First-principles data

AlGaInP₃ (P3m1); PBE; elastic stiffness c13 36.13 GPa; elastic stiffness c33 148.4 GPa; elastic stiffness c44 36.67 GPa; VRH Poisson's ratio 0.257; empirical Vickers hardness estimate 6.271 GPa; polycrystalline longitudinal elastic wave velocity vl 5.838 km/s
LaSc2S4Cl (P4/mmm); r2SCAN; elastic stiffness c13 36.11 GPa; elastic stiffness c33 80.06 GPa; elastic stiffness c44 8.29 GPa; VRH Poisson's ratio 0.365; polycrystalline longitudinal elastic wave velocity vl 5.390 km/s; isotropic aggregate VS 2.485 km/s
TiMg₂GeO₆ (R3); PBEsol; elastic stiffness c13 92.31 GPa; elastic stiffness c33 275.2 GPa; elastic stiffness c44 81.36 GPa; VRH Poisson's ratio 0.281; polycrystalline longitudinal elastic wave velocity vl 8.198 km/s; isotropic aggregate VS 4.523 km/s
Pt₂Ti₂GeSi (P4̄m2); PW91; elastic stiffness c13 142.3 GPa; elastic stiffness c33 223.1 GPa; elastic stiffness c44 84.45 GPa; VRH Poisson's ratio 0.335; polycrystalline longitudinal elastic wave velocity vl 5.219 km/s; isotropic aggregate VS 2.599 km/s
Ga3P2As (P3m1); PBE; elastic stiffness c13 30.85 GPa; elastic stiffness c33 151.1 GPa; elastic stiffness c44 42.24 GPa; VRH Poisson's ratio 0.225; empirical Vickers hardness estimate 7.172 GPa; polycrystalline longitudinal elastic wave velocity vl 5.516 km/s
Ga₇P₅As₂ (R3m); PBE; elastic stiffness c13 31.42 GPa; elastic stiffness c33 153.5 GPa; elastic stiffness c44 42.70 GPa; VRH Poisson's ratio 0.227; empirical Vickers hardness estimate 7.251 GPa; polycrystalline longitudinal elastic wave velocity vl 5.592 km/s
GaSbCl₃I₃ (P3); PBE+D3(BJ); elastic stiffness c13 2.75 GPa; elastic stiffness c33 16.88 GPa; elastic stiffness c44 2.60 GPa; VRH Poisson's ratio 0.283
AlIn₂P₃ (P3m1); PBEsol; elastic stiffness c13 40.75 GPa; elastic stiffness c33 138.0 GPa; elastic stiffness c44 31.23 GPa; VRH Poisson's ratio 0.288; empirical Vickers hardness estimate 5.399 GPa; polycrystalline longitudinal elastic wave velocity vl 5.420 km/s
Zn₂SeTe (P3m1); PBEsol; elastic stiffness c13 31.95 GPa; elastic stiffness c33 110.4 GPa; elastic stiffness c44 20.83 GPa; VRH Poisson's ratio 0.304; polycrystalline longitudinal elastic wave velocity vl 4.007 km/s; isotropic aggregate VS 2.127 km/s
bct Sn (I4/mmm); LDA; elastic stiffness c13 52.75 GPa; elastic stiffness c33 82.47 GPa; elastic stiffness c44 8.65 GPa; VRH Poisson's ratio 0.401; polycrystalline longitudinal elastic wave velocity vl 3.068 km/s; isotropic aggregate VS 1.245 km/s [measured: Sn (I41/amd): Poisson's ratio 0.33 (293 K, annealed), longitudinal speed of sound 3.43 km/s; Sn (β-Sn (white), I41/amd): transverse speed of sound 1650 m/s (293 K)]
PbGeMoO6 (P312); PBE; elastic stiffness c13 51.44 GPa; elastic stiffness c33 99.98 GPa; elastic stiffness c44 33.63 GPa; VRH Poisson's ratio 0.332; polycrystalline longitudinal elastic wave velocity vl 4.779 km/s; isotropic aggregate VS 2.394 km/s
Ga₃PAs₂ (P3m1); PBEsol; elastic stiffness c13 34.95 GPa; elastic stiffness c33 152.9 GPa; elastic stiffness c44 41.10 GPa; VRH Poisson's ratio 0.241; empirical Vickers hardness estimate 6.994 GPa; polycrystalline longitudinal elastic wave velocity vl 5.234 km/s
Zn₂CdMgS₄ (P3m1); PBE; elastic stiffness c13 39.01 GPa; elastic stiffness c33 111.6 GPa; elastic stiffness c44 20.22 GPa
PtPdSe₂ (P3̄m1); PBEsol; elastic stiffness c13 112.7 GPa; elastic stiffness c33 201.8 GPa; elastic stiffness c44 5.27 GPa; VRH Poisson's ratio 0.465; polycrystalline longitudinal elastic wave velocity vl 3.782 km/s; isotropic aggregate VS 0.965 km/s
TiCuAl2 (P4/mmm); PBEsol; elastic stiffness c13 88.96 GPa; elastic stiffness c33 189.0 GPa; elastic stiffness c44 102.6 GPa; intraband plasma frequency ωp (isotropic average) 4.510 eV; ab-plane unscreened plasma frequency 4.182 eV; Drude ħω_p (c-axis component) 5.103 eV
Al4P3As (I-42m); PBEsol; elastic stiffness c13 63.32 GPa; elastic stiffness c33 122.6 GPa; elastic stiffness c44 57.50 GPa; VRH Poisson's ratio 0.275; empirical Vickers hardness estimate 6.663 GPa; polycrystalline longitudinal elastic wave velocity vl 7.225 km/s
LiNbO3-type MgTiO3 (R3c); PBEsol; elastic stiffness c13 97.66 GPa; elastic stiffness c33 265.1 GPa; elastic stiffness c44 73.13 GPa; VRH Poisson's ratio 0.289; polycrystalline longitudinal elastic wave velocity vl 8.483 km/s; isotropic aggregate VS 4.622 km/s [measured: MgTiO3 (ilmenite structure, R-3): longitudinal speed of sound 8.38 km/s (polycrystal), transverse speed of sound 4.49 km/s (polycrystal)]
InPO₄ (I4₁/amd); PBEsol; elastic stiffness c13 126.5 GPa; elastic stiffness c33 396.8 GPa; elastic stiffness c44 69.60 GPa; VRH Poisson's ratio 0.318; polycrystalline longitudinal elastic wave velocity vl 6.662 km/s; isotropic aggregate VS 3.439 km/s
TaNbC₂ (P4/mmm); PBE; elastic stiffness c13 102.0 GPa; elastic stiffness c33 757.5 GPa; elastic stiffness c44 186.1 GPa; VRH Poisson's ratio 0.205; polycrystalline longitudinal elastic wave velocity vl 7.527 km/s; isotropic aggregate VS 4.586 km/s
Mg2PI (R3m); vdW-DF2; elastic stiffness c13 7.18 GPa; elastic stiffness c33 27.95 GPa; elastic stiffness c44 3.16 GPa
Al₂CuNi (P4/mmm); PBEsol; elastic stiffness c13 131.0 GPa; elastic stiffness c33 190.1 GPa; elastic stiffness c44 117.6 GPa; VRH Poisson's ratio 0.301; polycrystalline longitudinal elastic wave velocity vl 6.406 km/s; isotropic aggregate VS 3.418 km/s
O3-TiLiS₂; PBEsol; elastic stiffness c13 37.47 GPa; elastic stiffness c33 111.7 GPa; elastic stiffness c44 42.02 GPa; VRH Poisson's ratio 0.224; polycrystalline longitudinal elastic wave velocity vl 6.495 km/s; isotropic aggregate VS 3.872 km/s
ZnCd₅S₅Se (P31m); PBEsol; elastic stiffness c13 44.27 GPa; elastic stiffness c33 101.2 GPa; elastic stiffness c44 16.27 GPa; VRH Poisson's ratio 0.361; polycrystalline longitudinal elastic wave velocity vl 4.186 km/s; isotropic aggregate VS 1.952 km/s
CuRh (P6̄m2); PBEsol; elastic stiffness c13 137.3 GPa; elastic stiffness c33 359.6 GPa; elastic stiffness c44 55.07 GPa; largest single-site spin moment (m_max) 0.377 μB